Calculated properties

formula & symmetry & method & result \\
\hline
Pu2AlSi2 & P4/mbm & DFT (r2SCAN) & total magnetic moment per atom 0.00 μ_B/atom \\
La4 N5 Ta1 & I4, tetragonal & DFT (r2SCAN) & ρ 7.96 g cm⁻³; cohesive energy E$_c$ 6.26 eV per atom; DOS at E$_F$ 0.32 per eV per atom \\
Cu3 S4 Ti1 & P-43m, cubic & DFT (r2SCAN) & bulk elastic modulus 39 GPa \\
Ge2 La1 Ni1 & Cmcm, orthorhombic & DFT (r2SCAN) & modulus of rigidity 56 GPa; modulus of elasticity 142 GPa \\